DFT results

crystal & space group & theory & result \\
\hline
Y6Au2C & P21/c & DFT-r2SCAN & average partial charge on yttrium by Bader partitioning 1.46 e; average partial charge on gold by Bader partitioning -2.88 e; average partial charge on carbon by Bader partitioning -2.41 e \\
SrYb2(PO4)2·2H2O & C2/m & DFT-r2SCAN & average partial charge on strontium by Bader partitioning 1.70 e; average partial charge on ytterbium by Bader partitioning 1.68 e; average partial charge on hydrogen by Bader partitioning 0.62 e; average partial charge on phosphorus by Bader partitioning 3.86 e; average partial charge on oxygen by Bader partitioning -1.53 e \\
Sc8PtAg2 & C2/m & DFT-r2SCAN & average partial charge on scandium by Bader partitioning 1.23 e; average partial charge on platinum by Bader partitioning -3.71 e; average partial charge on silver by Bader partitioning -3.07 e \\
La2Pd5Ga & I4mm & DFT-r2SCAN & average partial charge on lanthanum by Bader partitioning 1.59 e; average partial charge on palladium by Bader partitioning -0.69 e; average partial charge on gallium by Bader partitioning 0.27 e \\